Simulation summary

Zn on Hf's site near the interface of amorphous HfO2 on amorphous InGaZn4O7, 1.0 Å into the amorphous HfO2 from interface 2, at a site bonded to 7 O
functional: TASK
remark: one site in one model; a metastable level in HSE06; not converged with the cell's size; the same calculation in HSE06 missed its lab check
Et − Ev (-1/-2), a-InGaZn4O7: 0.51 eV

interstitial C near the interface of amorphous Al2O3 on amorphous InGaZn4O7, 5.7 Å into the amorphous InGaZn4O7 from interface 2, bonded to 3 O at charge +4, bonded to 1 In + 2 O at charge +2
functional: HSE06
remark: one site in one model; one charge is only metastable; includes a wider rearrangement of the stack; not converged with the cell's size; an unsure charge correction; its depth differs with its charge; this method missed its lab check
Et − Ev (+4/+3), a-InGaZn4O7: 4.46 eV
(+4/+3) charge transition level below the CBM of amorphous InGaZn4O7: -1.99 eV
Et − Ev (+4/+3), a-Al2O3: 4.72 eV
(+4/+3) charge transition level below the CBM of amorphous Al2O3: 0.72 eV